DFT results

tetragonal Sr2PbZrO6 in P4/mmm, tetragonal; GGA-PBEsol; V/N 15 A^3/atom